Calculated properties

ωB97M-V//ωB97X-D3(BJ) predicts that anion dissociation (CClI₂⁻ → CClI⁻ + I, gas phase) (remark: not checked against measurements) has an energy change on dissociation at 0 K of 2.06 eV.

ωB97M-V//ωB97X-D3(BJ) predicts that the gas-phase dissociation IrCp(NH3)⁺ → IrCp + NH3⁺ (remark: not checked against measurements) has an energy change on dissociation at 0 K of 6.07 eV.